First-principles data

When gaseous HfClBr⁺ (doublet, cation of: bromochlorohafnium) is calculated with ωB97X-D3(BJ), the zero-point vibrational energy is 0.053 eV.

We ran ωB97X-D3(BJ) on gaseous LaH⁺ (doublet, cation of: lanthanum monohydride) and found that its zero-point vibrational energy is 0.096 eV and its vibrational wavenumber in the harmonic approximation is 1551 cm^-1.

We ran ωB97X-D3(BJ) on gaseous Zn(NEt2)2 (name: bis(diethylamido)zinc) and found that its zero-point vibrational energy is 7.562 eV.

When gaseous Nb(OMe)3 (name: trimethoxoniobium) is calculated with ωB97X-D3(BJ), the zero-point vibrational energy is 3.406 eV.

We ran ωB97X-D3(BJ) on gaseous SrCp2⁻ (doublet, anion of: bis(cyclopentadienyl)strontium) and found that its zero-point vibrational energy is 4.515 eV.

We ran ωB97X-D3(BJ) on gaseous GeBr (name: bromogermylidyne radical) and found that its zero-point vibrational energy is 0.019 eV and its vibrational wavenumber in the harmonic approximation is 309 cm^-1.

We ran ωB97X-D3(BJ) on gaseous SnCl3(NHMe) (name: trichloro(methylamido)tin) and found that its zero-point vibrational energy is 1.584 eV.

When gaseous ZnEt2(NCMe) (name: (acetonitrile)diethylzinc) is calculated with ωB97X-D3(BJ), the zero-point vibrational energy is 4.784 eV.

When gaseous Ru(NMe2)3⁺ (singlet, cation of: tris(dimethylamido)ruthenium) is calculated with ωB97X-D3(BJ), the zero-point vibrational energy is 6.779 eV.

When gaseous FeCpCl(CO)⁺ (quartet, cation of: carbonylchloro(cyclopentadienyl)iron) is calculated with ωB97X-D3(BJ), the zero-point vibrational energy is 2.558 eV.

We ran ωB97X-D3(BJ) on gaseous InCl2(OH2)⁻ (singlet, anion of: aquadichloroindium) and found that its zero-point vibrational energy is 0.722 eV, its min. harmonic vib. freq. is 79 cm^-1 and its highest normal-mode frequency (harmonic) is 3738 cm^-1.

We ran ωB97X-D3(BJ) on gaseous SnH(NH2)3⁺ (doublet, cation of: triamidohydridotin) and found that its zero-point vibrational energy is 2.227 eV.

We ran ωB97X-D3(BJ) on gaseous TiMe3⁻ (triplet, anion of: trimethyltitanium) (remark: a ground state's spin is unsure) and found that its zero-point vibrational energy is 2.686 eV.

We ran ωB97X-D3(BJ) on gaseous Ru(EtCp)Me (name: (ethylcyclopentadienyl)(methyl)ruthenium) and found that its zero-point vibrational energy is 4.810 eV.

We ran ωB97X-D3(BJ) on gaseous SnMe2Br⁺ (singlet, cation of: bromodimethyltin) and found that its zero-point vibrational energy is 2.003 eV.

We ran ωB97X-D3(BJ) on gaseous ZrClI⁺ (doublet, cation of: chloroiodozirconium) and found that its zero-point vibrational energy is 0.052 eV.

We ran ωB97X-D3(BJ) on gaseous SiMe2(vinyl)⁻ (singlet, anion of: dimethyl(vinyl)silicon) and found that its zero-point vibrational energy is 3.111 eV.

We ran ωB97X-D3(BJ) on gaseous RuI2(CO)4⁺ (doublet, rearranged, cation of: tetracarbonyldiiodoruthenium) and found that its zero-point vibrational energy is 0.990 eV.

We ran ωB97X-D3(BJ) on gaseous Y(SiH3)3⁻ (doublet, anion of: tris(silyl)yttrium) and found that its zero-point vibrational energy is 1.855 eV.

When gaseous SnFCl2⁺ (singlet, cation of: dichlorofluorotin) is calculated with ωB97X-D3(BJ), the zero-point vibrational energy is 0.126 eV.

We ran ωB97X-D3(BJ) on gaseous OsO2 (name: osmium dioxide) and found that its zero-point vibrational energy is 0.144 eV.

We ran ωB97X-D3(BJ) on gaseous GeMe(vinyl)⁻ (doublet, anion of: methyl(vinyl)germanium) and found that its zero-point vibrational energy is 2.076 eV.

When gaseous SbCl5⁻ (doublet, anion of: antimony pentachloride) is calculated with ωB97X-D3(BJ), the zero-point vibrational energy is 0.144 eV, the min. harmonic vib. freq. is 51 cm^-1 and the highest normal-mode frequency (harmonic) is 374 cm^-1.

We ran ωB97X-D3(BJ) on gaseous PtS2⁻ (doublet, anion of: platinum disulfide) and found that its zero-point vibrational energy is 0.060 eV.

When gaseous BMe2(NMe3) (name: dimethyl(trimethylamine)boron) is calculated with ωB97X-D3(BJ), the zero-point vibrational energy is 5.501 eV.

We ran ωB97X-D3(BJ) on gaseous PdF4⁺ (doublet, in loosely held pieces, cation of: palladium tetrafluoride) (remark: a ground state's spin is unsure) and found that its zero-point vibrational energy is 0.206 eV, its min. harmonic vib. freq. is 36 cm^-1 and its highest normal-mode frequency (harmonic) is 1076 cm^-1.

We ran ωB97X-D3(BJ) on gaseous SnMeF (name: fluoro(methyl)tin) and found that its zero-point vibrational energy is 0.995 eV, its min. harmonic vib. freq. is 90 cm^-1 and its highest normal-mode frequency (harmonic) is 3150 cm^-1.

When gaseous Ga(vinyl)3 (name: trivinylgallium) is calculated with ωB97X-D3(BJ), the zero-point vibrational energy is 3.447 eV.

We ran ωB97X-D3(BJ) on gaseous Mo(CF3)F5⁻ (doublet, anion of: pentafluoro(trifluoromethyl)molybdenum) and found that its zero-point vibrational energy is 0.660 eV.

We ran ωB97X-D3(BJ) on gaseous PF3⁻ (doublet, anion of: phosphorus trifluoride) (remark: the ion is at best metastable) and found that its zero-point vibrational energy is 0.154 eV.

When gaseous Ti(NCO)(OMe)3 (name: (isocyanato)trimethoxotitanium) is calculated with ωB97X-D3(BJ), the zero-point vibrational energy is 3.796 eV.

We ran ωB97X-D3(BJ) on gaseous aniline and found that its zero-point vibrational energy is 3.220 eV.